r²SCAN predicts that trigonal Cu2Li14O9 in P-3, trigonal has a mass density of 2.738 g/cm^3, an avg. NN distance rNN of 1.905 Å, a cell parameter a of 5.686 Å, a c-axis length of 7.975 Å and an average distance between Cu and its 4 nearest neighbours of 1.952 Å.
r²SCAN predicts that trigonal ordered Zr1.75Ti0.25O in P3m1, trigonal has a mass density of 6.646 g/cm^3, an avg. NN distance rNN of 2.271 Å, a cell parameter a of 6.478 Å, a c-axis length of 5.158 Å, an average distance between Ti and its 3 nearest neighbours of 2.201 Å and an average distance between Zr and its 3 nearest neighbours of 2.316 Å.
HSE predicts that rhombohedral Ba3La2O9Y2 in R3, rhombohedral has a mass density of 5.743 g/cm^3, an avg. NN distance rNN of 2.358 Å, a cell parameter a of 6.193 Å, a c-axis length of 26.42 Å, an average distance between Y and its 6 nearest neighbours of 2.284 Å and an average distance between La and its 6 nearest neighbours of 2.437 Å.
r²SCAN gives rhombohedral Al2Mo5 in R-3m, rhombohedral a mass density of 8.196 g/cm^3, an avg. NN distance rNN of 2.617 Å, a cell parameter a of 4.446 Å, a c-axis length of 18.95 Å and an average distance between Mo and its 8 nearest neighbours of 2.707 Å.
r²SCAN gives monoclinic CoRu5TaTi in Pm, monoclinic a mass density of 11.85 g/cm^3, an avg. NN distance rNN of 2.605 Å, a cell parameter a of 4.757 Å, a b-axis length of 4.304 Å, a c-axis length of 5.428 Å and a β (conventional cell) of 90.75 degrees.
r²SCAN predicts that monoclinic ordered La2Cu4As2.5P0.5 in C2, monoclinic has a mass density of 6.972 g/cm^3, an avg. NN distance rNN of 2.540 Å, a b-axis length of 20.28 Å, a c-axis length of 5.889 Å and a β (conventional cell) of 90.25 degrees.
r2SCAN+D3(BJ) gives monoclinic Al4GaInSe3Te3 in Cm, monoclinic a mass density of 4.324 g/cm^3, an avg. NN distance rNN of 2.519 Å, a cell parameter a of 17.40 Å, a b-axis length of 3.969 Å, a c-axis length of 10.56 Å and a β (conventional cell) of 106.2 degrees.
r²SCAN predicts that monoclinic BiLaSe4Tl2 in P2/m, monoclinic has a mass density of 7.110 g/cm^3, an avg. NN distance rNN of 3.070 Å, a cell parameter a of 7.520 Å, a b-axis length of 4.348 Å, a c-axis length of 8.065 Å and a β (conventional cell) of 108.2 degrees.